Simulation summary

At the PET-OMat-S (machine-learned potential) level, KIrMnAs2 in I-4m2 shows a lowest zone-centre optic mode frequency (negative when imaginary) of 91.73 1/cm.

At the RPBE level, a sheet of ReTe2 shows a lowest zone-centre optic mode frequency (negative when imaginary) of 117.9 1/cm.

According to PET-OMat-S+D3(BJ) (machine-learned potential), Ba2ZrSnO6 in P4/mmm ((001) plane strained biaxially by -0.5%) has a lowest zone-centre optic mode frequency (negative when imaginary) of 89.92 1/cm.

At the PET-OMat-S (machine-learned potential) level, Pt3Ni3Al2 in Pmmm shows a lowest zone-centre optic mode frequency (negative when imaginary) of 77.63 1/cm.

At the PBEsol level, CsCl-type MgPd in Pm-3m (uniaxial strain ε = +2% along [001]) shows a lowest zone-centre optic mode frequency (negative when imaginary) of 249.2 1/cm.

According to PBE+D3, sulphotsumoite (Bi3Te2S) ((0001) plane strained biaxially by -2.4%) has a lowest zone-centre optic mode frequency (negative when imaginary) of 17.07 1/cm.

At the PBEsol level, Al3P2As in Imm2 shows a lowest zone-centre optic mode frequency (negative when imaginary) of 105.9 1/cm, a direction-averaged optical dielectric constant of 8.721 and a static refractive index n(0) averaged over directions of 2.953.

According to PBE, In4P3Sb in P3m1 has a lowest zone-centre optic mode frequency (negative when imaginary) of 31.17 1/cm.

At the EAM (force field) level, fluorite-type AuAl2 (uniaxial strain ε = -1% along [111]) shows a lowest zone-centre optic mode frequency (negative when imaginary) of 159.7 1/cm.

At the PET-OMat-S+D3(BJ) (machine-learned potential) level, MgZn3O4 in I-42m ((100) plane strained biaxially by -1.5%) shows a lowest zone-centre optic mode frequency (negative when imaginary) of 133.8 1/cm.

According to LDA, TaVS5 in I4mm has a lowest zone-centre optic mode frequency (negative when imaginary) of -61.49 1/cm.

At the LDA level, Si2GeSn in P-4m2 (-1% uniaxial strain along [001]) shows a lowest zone-centre optic mode frequency (negative when imaginary) of 68.25 1/cm.

According to GFN1-xTB (tight binding), SiGe in P3m1 ((0001) plane strained biaxially by +0.75%) has a lowest zone-centre optic mode frequency (negative when imaginary) of 58.01 1/cm.

At the PBE level, NbWO4 in Cmmm (+3% (001) biaxial strain, out-of-plane dimension fixed) shows a lowest zone-centre optic mode frequency (negative when imaginary) of 146.4 1/cm.

At the SevenNet-0 (machine-learned potential) level, Ta3Ru8Al in R3m shows a lowest zone-centre optic mode frequency (negative when imaginary) of -78.70 1/cm.

According to PBE, HfW3O8 in C2/m has a lowest zone-centre optic mode frequency (negative when imaginary) of -356.6 1/cm.